Crystal & System & Functional & Remark & log10(k/s⁻¹) from the adsorbed state at 100 °C & log10(k/s⁻¹) from the adsorbed state at 200 °C & log10(k/s⁻¹) from the adsorbed state at 300 °C & log10(k/s⁻¹) from the adsorbed state at 400 °C \\
\hline
α-cristobalite SiO2(101) with a single-silanol density of 4.9 nm⁻² & reaction O-H* + Si(OEt)4 + H2O → O-Si(OEt)3* + EtOH + H2O (first ligand exchange), 1.63 nm² supercell & transition-state theory on HSE06-D3(BJ)//r2SCAN+rVV10 & r2SCAN+rVV10 missed its lab check on barriers; a higher saddle may lie on the way & -5.4 & -1.8 & 0.5 & 2.2 \\